First-principles data

r2SCAN gives the (210) twin–matrix interface in NiSi (structure type MnP) (remark: not checked against measurements) a grain boundary energy per unit area of 0.712 J m⁻² and an excess volume per area, ΔV/A of 0.18 Å.